First-principles data

orthorhombic Ba₂InPd₄Sn₃ [C222], Zn(Pd) defect (site 2 of 3), substitution level 1/12 / DFT (r2SCAN) / electronic density of states near the Fermi level (within about 0.4 eV): 0.545 states/eV per atom
cubic AlMoO₆Sr₂ [Fm3̄m], neutral Al(Mo) defect, supercell of 40 atoms / DFT (PBEsol) / electronic density of states near the Fermi level (within about 0.4 eV): 0.215 states/eV per atom / spin polarization near EF: 12.71 % / total spin moment ms of the cell: 0.452 Bohr magnetons / largest on-site spin moment: 0.088 Bohr magnetons
V3Mo5N8 [P-6m2] / hybrid DFT (HSE06) / electronic density of states near the Fermi level (within about 0.4 eV): 0.305 states/eV per atom
tetragonal PdRh₃Y₄ [P4/mmm], Pt(Rh) defect (site 3 of 3), substitution level 1/12 / hybrid DFT (HSE06) / electronic density of states near the Fermi level (within about 0.4 eV): 0.450 states/eV per atom